Calculated properties

formula  method  O-H distance in the transition state (breaking bond) [Å]  magnitude of the transition state's imaginary frequency (rigid slab) [cm-1]  net Bader charge on the adsorbate in the transition state [e]  zero-point correction to the forward barrier [eV]
H2O* → OH* + H* on Al/Ru-terminated RuAl(110)  rev-vdW-DF2  1.28  1135  -0.47  -0.19